First-principles data

Calculations on a free-standing (001) film of 6 cation layers cut from tetragonal (P42/nmc) HfO2 (indexed on a 3.6 × 3.6 × 5.2 Å cell, bare) with r2SCAN+rVV10 (remark: not checked against measurements) yield a ⟨d$_M$–O⟩ for surface μ_2-O of 2.01 Å, an average net atomic charge (Bader) of surface oxygen with 2 cation neighbors of -1.26 e, a ⟨d$_M$–O⟩ for surface μ_3-O of 2.12 Å and an average net atomic charge (Bader) of surface oxygen with 3 cation neighbors of -1.32 e.
With r2SCAN+rVV10, we obtain for a free-standing (201) slab of antipolar orthorhombic (Pbca) Hf$_{0.5}$Zr$_{0.5}$O$_2$ with 3 cation layers (bare slab with cations ordered in alternating Hf and Zr planes, Miller indices for a 10.0 × 5.2 × 5.1 Å cell) (remark: not checked against measurements; the film left that phase as it relaxed, and what it became depends on the search) a mean cation–O bond length for 2-coordinate O on the higher-vacuum-level side of 2.03 Å, a mean Bader charge q$_B$ of oxygen with 2 cation neighbours at the face where the vacuum level is higher of -1.29 e, a mean cation–O bond length for 3-coordinate O on the higher-vacuum-level side of 2.14 Å and a mean Bader charge q$_B$ of oxygen with 3 cation neighbours at the face where the vacuum level is higher of -1.29 e.
Calculations on an unsupported 8-cation-layer (110) slab cleaved from ferroelectric o-ZrO$_2$ (Pca21) (biaxially strained by -3%, bare surfaces, polar axis [001]) with r2SCAN+rVV10 (remark: not checked against measurements; it may have no barrier to the lower form; only metastable) yield an average bond length of 2-fold coordinated O at the surface with the lower vacuum level of 2.03 Å, an average net charge from Bader partitioning for oxygen bonded to 2 cations at the surface with the lower vacuum energy level of -1.27 e, an average bond length of 3-fold coordinated O at the surface with the lower vacuum level of 2.09 Å and an average net charge from Bader partitioning for oxygen bonded to 3 cations at the surface with the lower vacuum energy level of -1.31 e.